With r2SCAN+rVV10, we obtain for a Bi monomer at a close-packed step on Ag(100) an energy at the step's foot relative to the terrace of -0.235 eV.
With PBEsol, we obtain for an isolated Mg adatom at the A step of stepped Pd(111) (square microfacet) an energy at the step's foot relative to the terrace of -0.827 eV.
Calculations on a single Bi adatom at a close-packed step of Nb(110) with RPBE (remark: the slab's magnetism may be an artefact) yield an energy at the step's foot relative to the terrace of -0.701 eV.
With RPBE, we obtain for an isolated Pd adatom at the A step of stepped Rh(111) (square microfacet) an energy at the step's foot relative to the terrace of -0.704 eV.
With RPBE, we obtain for an isolated Ag adatom at the B-type step (triangular microfacet) on Ti(0001) an energy at the step's foot relative to the terrace of -0.173 eV.
Calculations on an Au monomer at a close-packed step on W(110) with r2SCAN+rVV10 (remark: the slab's magnetism may be an artefact) yield an energy at the step's foot relative to the terrace of -0.356 eV.
With RPBE, we obtain for a single Zr adatom at an A step (with a square microfacet) of Pt(111) (remark: the adatom is metastable, as it's lower once it enters or rearranges the surface) an energy at the step's foot relative to the terrace of -1.292 eV.
Calculations on a single Ag adatom at an A step (with a square microfacet) of Cu(111) with r2SCAN+rVV10 yield an energy at the step's foot relative to the terrace of -0.505 eV.